r²SCAN+rVV10 run on Cu (100)/CaMgC2O6 (10-14) stack finished: minimum interfacial distance = 2.18 Å, interface dipole Δ = 0.978 eV
r²SCAN+rVV10 run on tetragonal MoO2 (100)/CuInO2 (11-20) stack finished: minimum interfacial distance = 2.01 Å, interface dipole Δ = 1.04 eV
r²SCAN+rVV10 run on Nb2AlC (0001)/Ba4Ta2O9 (0001) stack finished: minimum interfacial distance = 3.21 Å, interface dipole Δ = 1.47 eV
r²SCAN+rVV10 run on P63/mmc Ti3Al(0001) on P-3m1 BaMg2Sb2(0001) finished: minimum interfacial distance = 2.74 Å, interface dipole Δ = 1.26 eV
r²SCAN+rVV10 run on Fm-3m Rh(111) on R-3m KNdTe2(0001) finished: minimum interfacial distance = 3.15 Å, interface dipole Δ = 2.87 eV
r²SCAN+rVV10 run on P63/mmc NbSe2(0001) on I-42d AgAlSe2(110), fit 3 finished: minimum interfacial distance = 2.93 Å, interface dipole Δ = 0.0574 eV
r²SCAN+rVV10 run on Fm-3m Al(111) on R-3m CsICl2(0001), fit 4 finished: minimum interfacial distance = 2.22 Å, interface dipole Δ = -0.720 eV
r²SCAN+rVV10 run on Pd (110)/La2O2Te (103) stack, coincidence cell 2 finished: minimum interfacial distance = 2.08 Å, interface dipole Δ = 1.14 eV
r²SCAN+rVV10 run on R-3m Bi3Se4(0001) on Pnma GaO2H(100) finished: minimum interfacial distance = 2.96 Å, interface dipole Δ = -0.0670 eV
r²SCAN+rVV10 run on δ-NbN (100)/B2O3 (01-11) stack finished: minimum interfacial distance = 2.06 Å, interface dipole Δ = -0.682 eV
r²SCAN+rVV10 run on V2AlC (0001)/ZnO2H2 (001) stack finished: minimum interfacial distance = 2.05 Å, interface dipole Δ = 0.439 eV
r²SCAN+rVV10 run on Mo (110)/LiTa3O8 (110) stack finished: minimum interfacial distance = 2.08 Å, interface dipole Δ = -1.04 eV
r²SCAN+rVV10 run on Sn2S3 (001)/trigonal SiO2 (10-11) stack, coincidence cell 2 finished: minimum interfacial distance = 2.04 Å, interface dipole Δ = 0.504 eV
r²SCAN+rVV10 run on Ir (111)/BaS (100) stack finished: minimum interfacial distance = 2.37 Å, interface dipole Δ = 2.89 eV
r²SCAN+rVV10 run on Ac (100)/SrSe (100) stack finished: minimum interfacial distance = 3.32 Å, interface dipole Δ = 0.519 eV
r²SCAN+rVV10 run on Pd (110)/hexagonal GaN (11-20) stack, coincidence cell 2 finished: minimum interfacial distance = 2.05 Å, interface dipole Δ = -0.0413 eV